Calculated properties

r2SCAN, of the electrons alone, at long wavelengths predicts that BaKP (#194) has a Δn of 0.010 and a refractive index (RI) of 2.608.